{"compound": "Zr3PtCu2Al3", "space_group": "P-62m, no. 189", "method": "MACE-MPA-0 (machine-learned potential)", "G_Hill [GPa]": 54.58, "Hill Young's modulus EH [GPa]": 141.3, "elastic stiffness c11 [GPa]": 172.7, "elastic stiffness c12 [GPa]": 69.43, "elastic stiffness c13 [GPa]": 95.67, "elastic stiffness c33 [GPa]": 169.2}
{"compound": "MnCoTe", "space_group": "F-43m, no. 216", "system": "+1.5% [111] uniaxial strain", "method": "r2SCAN meta-GGA", "net magnetization [μB/atom]": 1.33}
{"compound": "W2Ru3Al3", "space_group": "P-6m2, no. 187", "method": "DFT (PBEsol)", "computed energy band gap [eV]": 0.00}
{"compound": "TlHF2", "space_group": "R-3m", "system": "+1% uniaxial strain along [0001], other dimensions held", "method": "DD-r2SCANH", "computed smallest direct gap [eV]": 7.772}
{"compound": "BaSc3Al8", "space_group": "P3m1, no. 156", "method": "HISS+SOC", "computed energy band gap [eV]": 0.00}
{"compound": "LaCaNi4In2", "space_group": "P-6m2, no. 187", "method": "DFT-LDA", "volume per atom [Å3/atom]": 18.5}
{"compound": "WMoIrCo", "space_group": "Pmmm, no. 47", "method": "DFT-LDA", "electronic density of states near the Fermi level (within about 0.2 eV) [states/eV per atom]": 0.551, "average Fermi velocity [10⁵ m/s]": 5.911}
{"compound": "CuSiO3", "space_group": "Pmma", "system": "+3% uniaxial strain along [010]", "method": "PBEsol+SOC", "remark": "not the ground state", "largest local spin magnetic moment μ_spin [μB]": 0.635, "maximum on-site orbital magnetic moment (absolute value) [μB]": 0.067}